compound  system  theory  remark  intensity-weighted harmonic frequency ΣI_iω_i/ΣI_i [cm⁻¹]
clean Si(001)-2×1  band of the bend of GeH bonded to Ge and two Si (2 modes per cell) at the reacting site after the step PH3(g) → PH2* + H* (at the two atoms of one dimer (bare Ge and bare Ge)), 2.4 nm² cell  rev-vdW-DF2  the product may have lower forms  540
(101)-oriented alpha-cristobalite SiO2 with 4.9 Q3 Si-OH surface sites per nm²  band of the O-H stretch of weakly hydrogen-bonded OH bonded to Si (2 modes per cell) at the reacting site before the step O-HfCl3* + H2O → O-HfCl2(OH)* + HCl (earlier: HfCl4 binds at O-H and loses Cl as HCl), supercell cross-section 1.6 nm²  rev-vdW-DF2  such values missed their lab check in r2SCAN+rVV10  3644